iron gallium phosphide (Fe<sub>5</sub>GaP) in P4/mmm, neutral antisite iron on the phosphorus sublattice, 28-atom cell, μ<sub>i</sub> = μ<sub>i</sub>(pure element) by r2SCAN -> formation energy 2.08 eV
ordered GaP<sub>0.375</sub>As<sub>0.5</sub>Sb<sub>0.125</sub> in Pm, neutral antisite phosphorus on the arsenic sublattice (site 3 of 4), calculated in a cell of 32 atoms by r2SCAN -> mean outward shift of the defect site's first shell of neighbours -0.054 Å, largest shift of a host atom 0.057 Å
chromium gallium selenide (CrGaSe<sub>3</sub>) in P-1 by r2SCAN -> computed widest gap near the Fermi level 0.964 eV, computed gap between filled and empty levels 0.964 eV
Ta2Nb5 in R-3m, (10-11) surface, 7.9 Å film by r2SCAN -> mean distance to the nearest neighbour 2.683 Å, distance between the film's outermost nuclei 6.637 Å, shortest distance between two atoms 2.563 Å
NaH<sub>2</sub>I in P2<sub>1</sub>/m, bromine replacing iodine, 1 out of 8 by rev-vdW-DF2 -> substitution energy -0.48 eV
SrZn2Al6 in P4/mmm by r2SCAN (remark: doubtful) -> density of states within about 0.4 eV of the Fermi level 0.382 states/eV per atom
SrZn<sub>2</sub>Al<sub>2</sub> intermetallic in I4/mmm by r2SCAN -> lattice constant a 4.237 Å, lattice constant c 11.33 Å, density 4.449 g/cm³, mean distance to the nearest neighbour 2.728 Å, shortest distance between two atoms 2.567 Å
ordered In<sub>0.5</sub>Al<sub>0.5</sub>S(100) surface in I4/mcm, 7.8 Å thick by r2SCAN+D4 -> ionization potential 5.16 eV
ytterbium nickel phosphide (YbNi<sub>2</sub>P<sub>2</sub>) in I4/mmm, (100) facet, 5.8 Å thick by PBEsol -> surface energy 1.69 J/m2
TaN in I41md, S substituting for N, 1 in 18 by optPBE-vdW (remark: doubtful: the k-points may have missed a band edge, or a crossing of bands) -> computed widest gap near the Fermi level 0.427 eV, computed gap between filled and empty levels 0.000 eV [measured: undoped TaN (ε, hexagonal, P-62m): band gap = 0 eV (a metal, no gap)]
zirconium tungsten molybdenum sulfide (ZrWMoS<sub>6</sub>), neutral antisite molybdenum on the sulfur sublattice (next to 2 Mo and 1 W) in a sheet, 27-atom cell, μ<sub>i</sub> = μ<sub>i</sub>(pure element) by MACE-MPA-0 (machine-learned potential) -> formation energy 3.73 eV
MgScNi<sub>4</sub> intermetallic in F-43m, neutral antisite scandium on the magnesium sublattice, 24-atom cell, μ<sub>i</sub> = μ<sub>i</sub>(pure element) by HSE06 (remark: doubtful: it includes the strain energy of another functional's geometry) -> formation energy -0.57 eV
Co<sub>4</sub>Ni<sub>8</sub>Cu intermetallic in C2/m by r2SCAN+rVV10 -> magnetic moment 1.03 μB/atom
ordered K<sub>0.5</sub>Na<sub>0.5</sub>RuO<sub>3</sub>(001) surface in C2/c, 3.4 Å thick by r2SCAN (remark: not the ground state; doubtful) -> electron affinity 3.51 eV
RbK₂H₂F in I4/mmm, No. 139, Vac_F⁰, 30 atoms per supercell by r2SCAN -> net spin moment of the cell 1.001 μB, largest spin moment on one atom 0.020 μB
ordered In<sub>0.25</sub>Ga<sub>0.75</sub>As<sub>0.25</sub>Sb<sub>0.75</sub> in Pmm2 by r2SCAN -> lattice constant a 4.325 Å, lattice constant b 4.327 Å, lattice constant c 12.30 Å, density 5.514 g/cm³, mean distance to the nearest neighbour 2.625 Å, mean distance from Sb to its 4 nearest neighbours 2.695 Å
ordered Pd<sub>3</sub>PtZn<sub>0.5</sub>Cd<sub>1.5</sub> in I4mm by HSEsol -> density of states within about 0.4 eV of the Fermi level 0.429 states/eV per atom
PtNi<sub>2</sub>Cu<sub>3</sub> intermetallic in P3m1, (11-20) facet, 6.5 Å thick by HSE06 (remark: doubtful: it includes the strain energy of another functional's geometry) -> surface energy 1.56 J/m2
B2 NiAl in Pm-3m, tungsten replacing aluminum, 1 out of 16 by r2SCAN -> substitution energy 2.46 eV
Sc2AlN3 in P21/m by MS0 -> hole mass (harmonic mean over directions) 0.444 m_e
CaGe<sub>2</sub>O<sub>5</sub> in Pbam, gold replacing calcium, 1 out of 4 by r2SCAN -> net spin moment of the cell 1 μB, largest spin moment on one atom 0.544 μB
TiVAs in P4/nmm, (100) surface, 10.6 Å film by HSE06 -> density of states within about 0.2 eV of the Fermi level 0.385 states/eV per atom
nickel germanide (NiGe) in P4/nmm, (001) facet, 4.8 Å thick by r2SCAN -> surface energy 1.06 J/m2
MgScZr<sub>2</sub> intermetallic in Pmm2 by TM -> computed band gap 0.00 eV
hafnium niobium tungsten carbide (HfNbWC<sub>3</sub>) in P3m1, scandium replacing hafnium, 1 out of 4 by LDA (remark: doubtful: the cells may differ in a second way, such as a distortion that only some of them made, so their differences needn't come from the stated change) -> substitution energy -0.10 eV
CsMnBr3 in P63/mmc, (10-10) surface, 19.6 Å film by HSE06 (remark: not the ground state) -> electron affinity 1.94 eV
gold copper indium antimonide (Au<sub>7</sub>CuIn<sub>2</sub>Sb<sub>2</sub>) in C2/m, neutral antisite copper on the indium sublattice, 24-atom cell, μ<sub>i</sub> = μ<sub>i</sub>(pure element) by PET-MAD-S 1.6 (machine-learned potential) -> formation energy 1.46 eV
Rb<sub>2</sub>KAt<sub>3</sub>(11-20) surface in P-3m1, 7.8 Å thick by BEEF-vdW -> computed band gap 2.39 eV
Mo2SSe2Te in Cm by r2SCAN+rVV10 (remark: doubtful) -> electron effective mass 0.57 m_e
Hf5ZrC4N2 in P3m1, Cl substituting for C (site 1 of 4), 1 in 16 by vdW-DF2 (remark: doubtful: it includes the strain energy of another functional's geometry) -> substitution energy 3.47 eV
Zr<sub>2</sub>N<sub>2</sub>O(010) surface in C2/m, 4.3 Å thick by PBEsol -> ionization potential 4.79 eV
1T-NbS<sub>2</sub> in P-3m1, germanium replacing niobium, 1 out of 9 by HSE06+D3(BJ) -> density of states within about 0.4 eV of the Fermi level 0.335 states/eV per atom